First-principles data

## monoclinic Bi1 Cr1 F8 (C2/c)
r2SCAN+U results
crystallographic density Dx: 3.80 g/cc
energy relative to competing phases: 73 meV atom⁻¹

## tetragonal manganese bismuth (MnBi) (P4/mmm)
r2SCAN results
total magnetic moment per atom: 0.00 Bohr magnetons per atom
measured: MnBi (NiAs type, low-temperature phase, P63/mmc): saturation moment per atom = 1.92 μB

## cubic As1 Cl6 Cs2 Tl1 (Fm-3m)
r2SCAN+rVV10 results
crystallographic density Dx: 3.92 g/cc
energy relative to competing phases: 33 meV atom⁻¹
cohesive energy Ec: 3.05 eV atom⁻¹

## Tl2SiF6 (Fm-3m)
r2SCAN+rVV10 results
lowest optical phonon frequency ω_opt(Γ): 51 cm⁻¹
highest zone-centre vibrational frequency including the LO shift: 767 cm⁻¹

## orthorhombic K2 Se3 Ti1 (Cmcm)
HSEsol results
atomic volume: 29.3 Å³/atom

## L12 TaCo3 (Pm-3m)
r2SCAN results
max. atomic moment: 0.84 μB
μ0M: 0.45 T
absolute spin polarisation at the Fermi level: 92 %
E(lowest non-FM order) − E(FM): 25 meV per magnetic atom

## hexagonal Ir3 Ta2 V1 (P6_3/mmc)
r2SCAN results
atomic volume: 15.5 Å³/atom

## hexagonal F6 Th1 Tl2 (P-62m)
HSE06 results
theoretical energy gap: 4.70 eV

## tetragonal Al1 Cu1 Se4 Zn2 (I-42m)
HSE06 results
theoretical minimum direct energy gap: 2.25 eV

## tetragonal Ag2 Cs2 Mn1 Te4 (I-4m2)
r2SCAN+rVV10 results
total magnetic moment per atom: 0.00 Bohr magnetons per atom

## monoclinic F5 K1 Ru1 (C2/m)
r2SCAN results
crystallographic density Dx: 3.54 g/cc
energy relative to competing phases: 26 meV atom⁻¹
cohesive energy Ec: 4.01 eV atom⁻¹

## trigonal Cr1 F1 Li2 O2 (P-3m1)
r2SCAN+U results
total magnetic moment per atom: 0.00 Bohr magnetons per atom

## orthorhombic Br1 Eu3 O4 (Cmcm)
PBE results
total magnetic moment per atom: 2.25 Bohr magnetons per atom

## cubic Cu4 Sc1 Ti1 (F-43m)
r2SCAN results
max. atomic moment: 1.24 μB
μ0M: 0.00 T
absolute spin polarisation at the Fermi level: 0.0 %
E(lowest non-FM order) − E(FM): -29.4 meV per magnetic atom

## LiCr2As2 (P-4m2)
r2SCAN results
max. atomic moment: 3.40 μB
μ0M: 0.83 T
absolute spin polarisation at the Fermi level: 100 %
E(lowest non-FM order) − E(FM): 220 meV per magnetic atom

## monoclinic B2 Ba1 O6 Si1 (C2/c)
r2SCAN results
crystallographic density Dx: 3.46 g/cc
cohesive energy Ec: 6.50 eV atom⁻¹